## Y (0001)–GaPO4 (01−12) interface
r2SCAN+rVV10 results
remark: this method failed its lab check
ideal work of separation (W_sep): 2.74 J m-2
work of adhesion (capped at twice the metal surface energy): 2.42 J m-2
Young–Dupré contact angle: 0 deg

## F-43m AlP(110) on Pmc21 ScAlN2(110) [wurtzite (10-10)]
r2SCAN+rVV10 results
separation work: 1.55 J m-2
minimum distance across the interface d_min: 1.89 Å
interfacial dipole energy: 2.44 eV

## ZrS2 (0001) (P-3m1)/SrGeTeO6 (0001) (P312)
r2SCAN+rVV10 results
separation work: 0.31 J m-2
minimum distance across the interface d_min: 3.06 Å
interfacial dipole energy: 0.79 eV

## I-42d CuBS2(101) on P2/c InNbO4(010)
r2SCAN+rVV10 results
separation work: 0.90 J m-2
minimum distance across the interface d_min: 1.93 Å
interfacial dipole energy: 0.28 eV